crystal	symmetry	system	functional	remark	work function [eV]
Co3Ti2Y	P4/mmm	(110) surface, film thickness 4.2 Å	vdW-DF-C09	-	3.05
HfZr2MoC4	C2/m	(010) surface, 6.4 Å film	HSE06	-	3.58
Sn2InTe4	I-42d	(110) surface, film thickness 11.1 Å	MS-PBEl	doubtful	4.46
Ta2Ge	I4/mcm	(101) surface, film thickness 10.0 Å	HSE06	-	4.01